DFT results

- IrScY [Pnma]: DFT (PBEsol) formation energy -0.76 eV/atom
- HgAg2GeSe2Te2 [C2]: r²SCAN0 theoretical widest gap near the Fermi level 1.328 eV, theoretical gap between filled and empty levels 1.328 eV
- Pb5S3SeTe [Imm2]: MACE-MPA-0 (machine-learned potential) volume 29.5 Å³/atom
- CsTiTe2 [C2/c]: SevenNet-0 (machine-learned potential) bulk modulus 12 GPa
- BaY2S3 [P-3m1], (10-10) surface, 3.4 Å film: DFT (r2SCAN) surface energy 1.24 J/m2
- MoLu2O6 [I-42m]: DFT (PBEsol) (remark: without LO-TO splitting) highest zone-center phonon 947 cm-1
- GaAuSe2 [P4_2/m]: hybrid DFT (HSE06) volume 34.1 Å³/atom
- MoTiW2Te8 [Pmm2], Bi_Ti center, sublattice concentration 1/4: N12 density of states within about 0.4 eV of the Fermi level 0.429 states/eV per atom
- Al2GaIn4P7 [Imm2], S_P center (site 3 of 7), sublattice concentration 1/14: optB88-vdW theoretical widest gap near the Fermi level 0.976 eV, theoretical gap between filled and empty levels 0.000 eV
- Ge3S2Se [P2_1/m], Te_S center (site 2 of 2), sublattice concentration 1/8: MACE-MPA-0 (machine-learned potential) (remark: doubtful: it includes the strain energy of another functional's geometry) substitution energy 0.50 eV
- Rb2Sb2SSe3 [P1], P_Se center (site 1 of 3), sublattice concentration 1/12: DFT (LDA) net spin moment of the cell 1 μB, largest spin moment on one atom 0.419 μB
- Hg5S2Se2Te [I-4m2], (100)-oriented surface, 4.3 Å slab: DFT (r2SCAN) mean distance to the nearest neighbour 2.564 Å, distance between the film's outermost nuclei 3.346 Å, shortest distance between two atoms 2.479 Å
- Al4Zr2C5 [C2/m], Li substituting for Al (site 2 of 2), 1 in 12: DFT (PBEsol) (remark: doubtful: it relaxed to a cell whose proportions differ from the given one's by over 8%) substitution energy 2.68 eV
- Sc3RhCo2Ge3 [Amm2], (010) surface, 5.5 Å film: HISS density of states within about 0.2 eV of the Fermi level 0.302 states/eV per atom, spin polarisation near the Fermi level 6.74 %, largest spin moment on one atom 1.882 μB
- USSe [Pnma]: rev-vdW-DF2 (remark: doubtful: it includes the strain energy of another functional's geometry) formation energy -1.39 eV/atom
- ordered In0.25Al0.75P [P-4m2], In_Al^× center (site 2 of 4), 32-atom cell, μi = μi(pure element): r²SCAN+D3(BJ)-ATM formation energy 0.84 eV
- scheelite-type MoBaO4 [I4_1/a], Si_O center, sublattice concentration 1/16: DFT (r2SCAN) substitution energy 7.17 eV
- PtIrRu4W2 [Amm2]: SCAN+rVV10 density of states within about 0.4 eV of the Fermi level 0.483 states/eV per atom
- FeNb4Ta3 [P4/mmm]: PBEsol+DMFT largest lasting moment of a d shell in the paramagnet 0.617 μB, largest instantaneous moment of a d shell 1.927 μB
- InCu5 [P-62m], Pb_In center, sublattice concentration 1/6: r²SCAN+SOC density of states within about 0.4 eV of the Fermi level 0.291 states/eV per atom
- AgAu4Ni [P4/mmm]: WC density of states within about 0.4 eV of the Fermi level 0.724 states/eV per atom
- Zr5Te4 [I4/m], N_Te center, sublattice concentration 1/12: MS1 density of states within about 0.4 eV of the Fermi level 0.625 states/eV per atom
- Sr2Ba5 [R-3m], (11-20)-oriented surface, 10.2 Å slab: DFT (r2SCAN) theoretical band gap 0.00 eV
- K2HfH6 [P-62m], (10-10) surface, 21.7 Å film: DFT (PBEsol) surface energy 0.42 J/m2
- ordered Sc0.5Al0.5N [R3m], V_Sc^× center (site 1 of 2), supercell size: 32 atoms: DFT (LDA) (remark: doubtful: the moment doesn't fit the electron count, so bands are partly filled on this k-mesh) net spin moment of the cell 1.125 μB, largest spin moment on one atom 0.813 μB
- NiSiO3 [C2/c]: hybrid DFT (HSE06) theoretical widest gap near the Fermi level 4.744 eV, theoretical gap between filled and empty levels 4.744 eV, largest spin moment on one atom 1.770 μB
- CuCaAs [P31m], Co_Cu center, sublattice concentration 1/9: r²SCANh theoretical gap between filled and empty levels 0.078 eV, net spin moment of the cell 2 μB, largest spin moment on one atom 1.896 μB
- VZnO3 [P-1], (001)-oriented surface, 19.9 Å slab: DFT (r2SCAN) ionization potential 5.29 eV
- AlIrRuMo5 [Pmm2], Ir_Ru^× center, supercell size: 32 atoms: hybrid DFT (HSE06) density of states within about 0.4 eV of the Fermi level 0.437 states/eV per atom
- ZnCo2Ge [P4/mmm]: DFT (r2SCAN) lattice constant a 2.844 Å, lattice constant c 5.677 Å, density 9.252 g/cm³, mean distance to the nearest neighbour 2.437 Å, mean distance from Zn to its 14 nearest neighbours 2.654 Å
- Ni2Co7Ir [C2/m]: PBEsol+SOC density of states within about 0.2 eV of the Fermi level 1.245 states/eV per atom, largest spin moment on one atom 1.720 μB, largest orbital moment on one atom, in size 0.084 μB
- WSi2C3 [Imm2], (010)-oriented surface, 4.8 Å slab: hybrid DFT (HSE06) density of states within about 0.2 eV of the Fermi level 0.098 states/eV per atom